Calculations on Ho2Co3Ga5 (Ibam) with r²SCAN yield a density of 8.90 g/cm³, an energy above competing phases of 27 meV/atom and a states at Fermi level of 0.37 per eV per atom.
Calculations on orthorhombic NiGe (Pnma) with r²SCAN yield a density of 8.20 g/cm³, an energy above competing phases of -38 meV/atom, a cohesive energy of 4.53 eV/atom and a states at Fermi level of 0.29 per eV per atom.